r2SCAN+rVV10 predicts that ordered Sn$_{0.5}$Ge$_{0.5}$Se$_{2}$ [C2/m, monoclinic] (remark: doubtful: two programs disagree under rev-vdW-DF2) has an avg. NN distance r$_{NN}$ of 2.600 angstrom and a lattice parameter a of 12.79 angstrom.
GGA-PBEsol predicts that BaCa3Ge4O12 [Pm] (-3.6% biaxial strain in the (100) plane, other dimensions held) has an avg. NN distance r$_{NN}$ of 1.959 angstrom, a smallest first-neighbour distance of calcium of 2.306 angstrom and a largest Ca–ligand distance in the first coordination shell of 2.614 angstrom.
r²SCAN predicts that Mg$_{5}$RhCu [P4/mmm, tetragonal] (constrained to the Mg$_{5}$RhAg lattice) has an avg. NN distance r$_{NN}$ of 2.769 angstrom and an average Cu-site bond length (12 nearest neighbors) of 3.039 angstrom.
HSE predicts that delafossite AgAlO$_{2}$ [R$\bar{3}$m, rhombohedral] (uniaxial [11$\bar{2}$0] strain of +1.5%, laterally clamped) has an avg. NN distance r$_{NN}$ of 1.964 angstrom, a smallest first-neighbour distance of oxygen of 1.918 angstrom and a largest O–ligand distance in the first coordination shell of 2.105 angstrom.